DFT results

Q: What does DFT-LDA give for ordered SrAs₁.₅P₁.₅ (space group #8)?
A: The density of states within about 0.4 eV of the Fermi level is 0.120 states/eV per atom and the energy of mixing from SrP3 and SrAs3 in the C2/m structure is 32.88 meV/atom.

Q: What does BLYP give for Sn₄Y₃ (space group #63)?
A: The density of states within about 0.4 eV of the Fermi level is 0.416 states/eV per atom.